DFT results

Within r2SCAN+rVV10 with PBEsol's Born charges and ε∞, monoclinic Sr4Hf3O10 (P2_1/c, monoclinic) (remark: the Ruddlesden-Popper cell can't hold tilts that may lower it) is found to have a total (electronic + ionic) dielectric constant (at 0 K) of 25. Within DFT-HSE06, interstitial H near the interface of Al2O3 on 4H-SiC(0001) (5.2 Å into the 4H-SiC from interface 1, the Si face, (0001), of 4H-SiC against Al2O3, bonded to 1 C + 1 Si at charge +1, bonded to 4 Si at charge -1) (remark: one site in one model; this method missed its lab check) is found to have a defect level (+1/-1) above E_V of 4H-SiC of 1.80 eV, an ε(+1/-1) relative to the conduction band minimum of 4H-SiC, measured downward of 1.34 eV, a +1/-1 trap level above the valence band edge of amorphous Al2O3 of 3.30 eV and a depth of the (+1/-1) defect level below the conduction band edge of amorphous Al2O3 of 2.14 eV.